First-principles data

When the interface of In₀.₁₂₅Ga₀.₈₇₅As₀.₆₂₅P₀.₃₇₅ with Al₀.₅₆₂₅Ga₀.₄₃₇₅As, coherently strained to (110)-oriented GaAs is calculated with HSE06 with spin–orbit coupling, the CBO (Al₀.₅₆₂₅Ga₀.₄₃₇₅As relative to In₀.₁₂₅Ga₀.₈₇₅As₀.₆₂₅P₀.₃₇₅) is 0.270 eV, the VBO (In₀.₁₂₅Ga₀.₈₇₅As₀.₆₂₅P₀.₃₇₅ relative to Al₀.₅₆₂₅Ga₀.₄₃₇₅As) is 0.193 eV, the computed E_g(In₀.₁₂₅Ga₀.₈₇₅As₀.₆₂₅P₀.₃₇₅) is 1.481 eV and the computed E_g(Al₀.₅₆₂₅Ga₀.₄₃₇₅As) is 1.943 eV.